[B2GP-PLYP-D3(BJ)//ωB97X-D3(BJ)] gas-phase dissociative ionization e⁻ + SeMe(SiH3) → SeMe⁺ + SiH3 + 2 e⁻ (remark: not checked against measurements): thermodynamic energy threshold E_thr at 0 K = 11.91 eV
[PBE0-D3(BJ)//ωB97X-D3(BJ)] the gas-phase dissociative electron attachment e⁻ + GaCl2(NEtMe) → GaCl2 + NEtMe⁻ (remark: not checked against measurements): thermodynamic energy threshold E_thr at 0 K = 2.49 eV